At the a collision-limit estimate on ωB97M-V//PBE0-D3(BJ) level, the gas-phase reaction GaMe2(OtBu) → GaMe(OtBu) + Me (remark: not checked against measurements) shows a log10 of the upper limit to the high-pressure-limit rate constant (s⁻¹) at 200 °C of -15.9, a log10 of the upper limit to the high-pressure-limit rate constant (s⁻¹) at 300 °C of -9.9 and a log10 of the upper limit to the high-pressure-limit rate constant (s⁻¹) at 400 °C of -5.7.

According to a collision-limit estimate on PBE0-D3(BJ), the gas-phase reaction Mg(nPr)2 → Mg(nPr) + nPr (remark: not checked against measurements) has a log10 of the upper limit to the high-pressure-limit rate constant (s⁻¹) at 200 °C of -4.4, a log10 of the upper limit to the high-pressure-limit rate constant (s⁻¹) at 300 °C of -0.1 and a log10 of the upper limit to the high-pressure-limit rate constant (s⁻¹) at 400 °C of 2.9.

At the a collision-limit estimate on PBE0-D3(BJ) level, the gas-phase reaction Sn(NMe2)4 → Sn(NMe2)3 + NMe2 (remark: not checked against measurements) shows a log10 of the upper limit to the high-pressure-limit rate constant (s⁻¹) at 200 °C of -2.7, a log10 of the upper limit to the high-pressure-limit rate constant (s⁻¹) at 300 °C of 1.4 and a log10 of the upper limit to the high-pressure-limit rate constant (s⁻¹) at 400 °C of 4.2.

According to a collision-limit estimate on ωB97M(2)//PBE0-D3(BJ), the gas-phase reaction BiH2(NiPr2) → BiH2 + NiPr2 (remark: not checked against measurements) has a log10 of the upper limit to the high-pressure-limit rate constant (s⁻¹) at 200 °C of 1.0, a log10 of the upper limit to the high-pressure-limit rate constant (s⁻¹) at 300 °C of 4.1 and a log10 of the upper limit to the high-pressure-limit rate constant (s⁻¹) at 400 °C of 6.2.

According to a collision-limit estimate on CCSD(T)//PBE0-D3(BJ), the gas-phase reaction Ag(dmae) → Ag + dmae (dmae: 2-dimethylaminoethoxo) (remark: not checked against measurements) has a log10 of the upper limit to the high-pressure-limit rate constant (s⁻¹) at 200 °C of -8.6, a log10 of the upper limit to the high-pressure-limit rate constant (s⁻¹) at 300 °C of -4.1 and a log10 of the upper limit to the high-pressure-limit rate constant (s⁻¹) at 400 °C of -1.0.

At the a collision-limit estimate on CCSD(T)//PBE0-D3(BJ) level, the gas-phase reaction Hf(NMe2)3(Me-amd) → Hf(NMe2)3 + Me-amd (Me-amd: N,N'-dimethylacetamidinato) (remark: not checked against measurements; the program warned about an electronic state) shows a log10 of the upper limit to the high-pressure-limit rate constant (s⁻¹) at 200 °C of -34.8, a log10 of the upper limit to the high-pressure-limit rate constant (s⁻¹) at 300 °C of -25.2 and a log10 of the upper limit to the high-pressure-limit rate constant (s⁻¹) at 400 °C of -18.5.

At the a collision-limit estimate on CCSD(T)//PBE0-D3(BJ) level, the gas-phase reaction Si(NMe2)3(StBu) → Si(NMe2)3 + StBu (remark: not checked against measurements) shows a log10 of the upper limit to the high-pressure-limit rate constant (s⁻¹) at 200 °C of -20.5, a log10 of the upper limit to the high-pressure-limit rate constant (s⁻¹) at 300 °C of -13.2 and a log10 of the upper limit to the high-pressure-limit rate constant (s⁻¹) at 400 °C of -8.1.

According to a collision-limit estimate on r2SCAN-D4//PBE0-D3(BJ), the gas-phase reaction SiF2(OH)2 → SiF2(OH) + OH (remark: not checked against measurements) has a log10 of the upper limit to the high-pressure-limit rate constant (s⁻¹) at 200 °C of -42.6, a log10 of the upper limit to the high-pressure-limit rate constant (s⁻¹) at 300 °C of -32.0 and a log10 of the upper limit to the high-pressure-limit rate constant (s⁻¹) at 400 °C of -24.6.

According to a collision-limit estimate on CCSD(T)//PBE0-D3(BJ), the gas-phase reaction Fe(C6H6)(dmbd) → Fe(dmbd) + C6H6 (dmbd: 2,3-dimethylbutadiene) (remark: not checked against measurements; a large T1 diagnostic; the program warned about an electronic state) has a log10 of the upper limit to the high-pressure-limit rate constant (s⁻¹) at 200 °C of -11.8, a log10 of the upper limit to the high-pressure-limit rate constant (s⁻¹) at 300 °C of -6.1 and a log10 of the upper limit to the high-pressure-limit rate constant (s⁻¹) at 400 °C of -2.2.

At the a collision-limit estimate on ωB97M(2)//PBE0-D3(BJ) level, the gas-phase reaction CrO2Me2 → CrO2Me + Me (remark: not checked against measurements) shows a log10 of the upper limit to the high-pressure-limit rate constant (s⁻¹) at 200 °C of -11.0, a log10 of the upper limit to the high-pressure-limit rate constant (s⁻¹) at 300 °C of -5.9 and a log10 of the upper limit to the high-pressure-limit rate constant (s⁻¹) at 400 °C of -2.3.

According to a collision-limit estimate on CCSD(T)//PBE0-D3(BJ), the gas-phase reaction ScCl3(NCMe) → ScCl3 + MeCN (NCMe: acetonitrile) (remark: not checked against measurements) has a log10 of the upper limit to the high-pressure-limit rate constant (s⁻¹) at 200 °C of 1.7, a log10 of the upper limit to the high-pressure-limit rate constant (s⁻¹) at 300 °C of 4.4 and a log10 of the upper limit to the high-pressure-limit rate constant (s⁻¹) at 400 °C of 6.3.

According to a collision-limit estimate on ωB97M(2)//PBE0-D3(BJ), the gas-phase reaction ZnHPh → ZnH + Ph (remark: not checked against measurements) has a log10 of the upper limit to the high-pressure-limit rate constant (s⁻¹) at 200 °C of -21.2, a log10 of the upper limit to the high-pressure-limit rate constant (s⁻¹) at 300 °C of -14.4 and a log10 of the upper limit to the high-pressure-limit rate constant (s⁻¹) at 400 °C of -9.6.